DFT results

Ti2Se2STe [P3m1] | MACE-MPA-0 (machine-learned potential) (remark: doubtful: it includes the strain energy of another functional's geometry) | ΔH_mix relative to Ti2Se3Te (P3m1) and Ti2S3Te (P3m1): 6.807 meV per atom